DFT results

[r2SCAN+rVV10] (101)-oriented alpha-cristobalite SiO2 with a silanol number of 4.9 OH/nm2 (all single silanols), reaction Sn-O-H* + Sn(NMe2)4 → Sn-O-Sn(NMe2)3* + HNMe2 (next cycle's ligand exchange; following O-H* + SnCl4 → O-SnCl3* + HCl and then O-SnCl3* + H2O → O-SnCl2(OH)* + HCl and then O-SnCl2(OH)* + H2O → O-SnCl(OH)2* + HCl and then O-SnCl(OH)2* + H2O → O-Sn(OH)3* + HCl; the grafted Sn is bonded to one O and one OH of the surface), 1.63 nm² cell (remark: the starting surface has a lower form): highest occupied level of the slab (before the step, relative to vacuum) = -7.86 eV, lowest unoccupied level of the slab (before the step, relative to vacuum) = -2.91 eV, change in the cell's outward dipole (at the transition state, from the surface before the step) = 0.46 e Å